Task: estimate the HISS result for a near-interface C dangling bond backed by three Si, SiO2 on the polar faces of 4H-SiC, model 2 (0.8 Å into the 4H-SiC from interface 2, the C face, (000-1), of 4H-SiC against SiO2, total charge 0, reaction: C• + H2 → C-H + H) (remark: one path at one site in one model; the same calculation in HSE06 missed its lab check).
Answer: Ea (forward) 0.96 eV, reverse activation energy 0.82 eV and reaction energy 0.14 eV

Task: estimate the RPBE result for a Si dangling bond (backed by three O) near the interface of SiO2 on Si0.75Ge0.25(001) strained to Si (3.6 Å into the amorphous SiO2 from interface 2, total charge 0, reaction: Si-F + H2O → Si-OH + HF) (remark: one path at one site in one model; not checked against measurements).
Answer: Ea (forward) 1.24 eV